free-standing (001) slab of polar orthorhombic (Pca21) HfO2 with 6 cation layers, polar axis c, in-plane lattice relaxed, with areas as cut, with 1 × (OH⁻ added on the positive face and H⁺ added on the negative face) per 26 Å² cell / one-shot HSE06 on r2SCAN+rVV10 orbitals and geometries (remark: not checked against measurements; sensitive to the arrangement of H; the k-mesh can miss a band edge) / χ (bulk CBM, P⁺ surface) 1.36 eV / depth of the bulk conduction band minimum below the vacuum level of the negative polar face 1.23 eV
isolated slab with 6 metal-atom layers built from bulk P21/c ZrO2 in the (001) orientation, H2O coverage of 3 per 27 Å² on each side / r2SCAN+rVV10 (remark: not checked against measurements; some molecules are loosely bound and turn easily; sensitive to the arrangement of H; the k-mesh can miss a band edge) / electron affinity (EA) from the bulk conduction band minimum, higher-vacuum-level face 2.95 eV / EA (bulk band edge, lower-vacuum-level surface) 1.99 eV